We ran r²SCAN on Cu5AgSe (P4/mmm) and found that its DOS near E_F (about ±0.2 eV) is 0.355 states/eV per atom.

When Ru2Cu7 (Immm) is calculated with r²SCAN, the DOS near E_F (about ±0.2 eV) is 0.387 states/eV per atom, the Voigt–Reuss–Hill shear modulus is 75.91 GPa, the VRH-averaged elastic modulus E is 200.9 GPa, the ν (Hill average) is 0.323, the speed of sound (longitudinal, polycrystalline) is 5.423 km/s and the speed of sound (shear waves, polycrystal) is 2.773 km/s.